bare rutile SnO2(110), ordered monolayer of the carboxylic acid C12H24O2 (R-COOH → RCOO* + H*, R = undecyl, H* on a surface anion), 3.11 molecules per nm², 2 per cell | BEEF-vdW on rev-vdW-DF2 geometries (remark: this kind of calculation missed its lab check; sensitive to the slab's thickness; such changes were mostly too negative) | change in work function after coating, taken as the vacuum-level step with band bending neglected: -1.67 eV
clean Au(111) single-crystal surface, ordered monolayer of C6H6O (R-OH → RO* + ½ H2, R = phenyl), coverage 3.92 molecules nm⁻², 2 per surface cell | r2SCAN+rVV10 on rev-vdW-DF2 geometries (remark: this kind of calculation missed its lab check; such changes were mostly too negative; without the herringbone reconstruction) | work function difference (coated minus uncoated): -0.46 eV
clean Rh(111) single-crystal surface, ordered monolayer of the phosphonic acid C7H9O3P (R-PO(OH)2 → RPO3H* + ½ H2, R = benzyl), coverage 4.02 molecules nm⁻², 2 per surface cell | rev-vdW-DF2 (remark: this kind of calculation missed its lab check; such changes were mostly too negative) | work function difference (coated minus uncoated): -1.67 eV
bare WC(0001), ending in W, ordered monolayer of the thiol C8H18S (R-SH → RS* + ½ H2, R = octyl), 4.55 molecules per nm², 1 per cell | r2SCAN+rVV10 on rev-vdW-DF2 geometries (remark: this kind of calculation missed its lab check; such changes were mostly too negative) | work function difference (coated minus uncoated): -2.55 eV